Calculated properties

With DFT-r2SCAN, we obtain for Mn2Ta3Ti in #123 an interband contribution to ε2 at 0.5 eV of 40, an interband contribution to ε2 at 0.75 eV of 30, an interband contribution to ε2 at 1 eV of 25, an interband contribution to ε2 at 1.25 eV of 27, an interband contribution to ε2 at 1.5 eV of 36 and an interband contribution to ε2 at 2 eV of 29. With DFT-r2SCAN, we obtain for CaRh2IrC in P4/mmm a ΔEf of -0.22 eV atom⁻¹. With DFT-r2SCAN, we obtain for CoMn6Ru in #65 a slope of ln(magnetic moment) vs. ln(volume) of 0.69 and a bulk modulus of 118 GPa. With DFT-r2SCAN, we obtain for As8NiRu3 in #10 a V/N of 16.7 Å³/atom. With r2SCAN+U, we obtain for CrO7P2Tl in #14 a 44 component of the elastic stiffness tensor in Voigt notation of 33.4 GPa, a 55 component of the elastic stiffness tensor in Voigt notation of 40.4 GPa, a 66 component of the elastic stiffness tensor in Voigt notation of 75.7 GPa, a 15 component of the elastic stiffness tensor in Voigt notation of 0.7 GPa, a 25 component of the elastic stiffness tensor in Voigt notation of 6.4 GPa and a 35 component of the elastic stiffness tensor in Voigt notation of 0.8 GPa. With DFT-r2SCAN, we obtain for Pb2(SO4)F2 in C2/c a 11 component of the elastic stiffness tensor in Voigt notation of 95.0 GPa, a 12 component of the elastic stiffness tensor in Voigt notation of 64.5 GPa, a 13 component of the elastic stiffness tensor in Voigt notation of 58.7 GPa, a 22 component of the elastic stiffness tensor in Voigt notation of 102 GPa, a 23 component of the elastic stiffness tensor in Voigt notation of 52.2 GPa and a 33 component of the elastic stiffness tensor in Voigt notation of 105 GPa. Calculations on HfSc7Zr4 in #10 with DFT-r2SCAN yield a ΔEf of 0.03 eV atom⁻¹. With DFT-r2SCAN, we obtain for B3F12Sc in #176 a Sc 3d orbital occupancy per atom of 0.9, an occupied Sc 3d band center relative to the valence band maximum of -3.87 eV, a B 2p orbital occupancy per atom of 0.8, an occupied B 2p band center relative to the valence band maximum of -4.55 eV, a F 2p orbital occupancy per atom of 5.5 and an occupied F 2p band center relative to the valence band maximum of -2.30 eV.